DFT results

* (101)-oriented alpha-cristobalite SiO2 with 4.9 Q3 Si-OH surface sites per nm², band of the antisymmetric Hf-Cl stretch of Cl bonded to Hf (one mode per cell) at the reacting site before the step O-HfCl3* + NH3 → O-HfCl2(NH2)* + HCl (earlier: HfCl4 binds at O-H and loses Cl as HCl), 1.6 nm² cell: r²SCAN+rVV10 (remark: not checked against measurements; less sure, as it couples to atoms that were held) infrared intensity (per cell, field normal to the surface) 5.7 km/mol
* H–Si(110) (one Si–H bond per surface Si), band of the Si-H stretch of SiH bonded to three Si (the lower in wavenumber of 2 such; one mode per cell) at the reacting site after the step Si-H* + SiMe3(NMe2) → Si-SiMe3* + HNMe2, 1.3 nm² cell: PBEsol (remark: not checked against measurements; the product may have lower forms) infrared intensity (per cell, field normal to the surface) 4.2 km/mol